When tetragonal Pt₂AlGa [P4/mmm] is calculated with vdW-DF3-opt2 (remark: doubtful: the cell and its end members may not have kept one structure), the PtAl–PtGa mixing energy (Pm-3m endmembers as reference) is 16.46 meV/atom.